Within PBEsol ΔSCF on r2SCAN+rVV10 geometries, a C atom (in a molecule with no bond to the surface; bonded to H, 2 C and Ru; C-C 1.42 to 1.43 Å, C-Ru 2.19 Å; one of 2 alike) of intact adsorbed tricarbonyl(1,3-cyclohexadiene)ruthenium on amorphous Al2O3 surface with OH at an areal density of 7.2 nm⁻² (at a coverage of 0.90/nm²) (remark: its lab check passed, but had no case like this; one small patch, and a learned potential made the glass; the surface is metastable, as it has a lower form) is found to have a C 1s binding energy (referenced to the vacuum level of the adsorbate-free surface, calibrated to one measured line) of 290.68 eV. A C atom (bonded to 3 H and C; one of 4 alike) of intact adsorbed Hf(OEt)4 on amorphous SiO2 with 4.1 Si-CH3 per nm² (coverage 0.34 per nm²) was studied in PBEsol ΔSCF on r2SCAN+rVV10 geometries (remark: its lab check passed, but had no case like this; one small patch, and a learned potential made the glass), where its C 1s binding energy (referenced to the vacuum level of the adsorbate-free surface, calibrated to one measured line) equals 289.40 eV. A C atom (bonded to H, 2 C and Hf) of intact adsorbed HfCp(NMe2)3 on surface-hydroxylated m-HfO2(001) (7.6 OH_br/nm²) (at a coverage of 0.95/nm²) was studied in HSE06 ΔSCF on r2SCAN+rVV10 geometries (remark: its lab check passed, but had no case like this; partly dissociated, with a bond stretched by over 18%; at best metastable, as a reacted form is lower), where its C 1s binding energy (referenced to the vacuum level of the adsorbate-free surface, calibrated to one measured line) equals 288.70 eV.